DFT results

## β-Si3N4(0001) with 6.0 NH2 and 6.0 NH per nm², Ir atom (in C10H14IrO4; bonded to 4 O, and to 2 N of the surface) of the adsorbed product of the step N-H* + Ir(acac)3 → N-Ir(acac)2* + Hacac, coverage 0.67 per nm²
r2SCAN ΔSCF on r2SCAN+rVV10 geometries results
remark: its lab check passed, but had no case like this; its calibration, in a metal, may not carry over; the product may have lower forms; less sure for a transition metal in a compound
core-level Ir 4f7/2 binding energy (from the vacuum level of the adsorbate-free surface, calibrated to one measured line): 66.25 eV

## freestanding Hf0.5Zr0.5O2 membrane with (011) faces and 8 cation layers, derived from the monoclinic P21/c polymorph, alternating Hf/Zr planes, under -3% in-plane biaxial strain, no adsorbates
r2SCAN+rVV10 results
remark: not checked against measurements
mean cation Bader charge in cation layer 1 (counted from the face with the higher vacuum level): 2.58 e
mean cation Bader charge in cation layer 2 (counted from the face with the higher vacuum level): 2.62 e
mean cation Bader charge in cation layer 3 (counted from the face with the higher vacuum level): 2.66 e
mean cation Bader charge in cation layer 4 (counted from the face with the higher vacuum level): 2.65 e
mean cation Bader charge in cation layer 5 (counted from the face with the higher vacuum level): 2.65 e
mean cation Bader charge in cation layer 6 (counted from the face with the higher vacuum level): 2.66 e

## transition state in the aqueous cleavage of the Si-Cl bond of Si(OH)3-Cl by water (helped by HF), 3 further explicit waters, etchant at 1 mol/L, direct path with no adduct; at this point: Si-O forms, Si-Cl breaks and 2 H transfers
ωB97M-V/SMD//B3LYP-D4 results
Si-Cl Wiberg bond order (bond to the leaving group): 0.75
intrinsic atomic orbital charge on the central Si: 1.77 e
intrinsic atomic orbital charge on the leaving Cl: -0.44 e
Si-O Wiberg bond order (forming bond): 0.20

## neutral Te atom interacting with a neutral La atom in vacuum, for the lowest-energy unrestricted determinant found
scalar-relativistic LDA results
remark: unlike r2SCAN's
net number of unpaired spins (1.3 Å apart): 1
net number of unpaired spins (1.8 Å apart): 1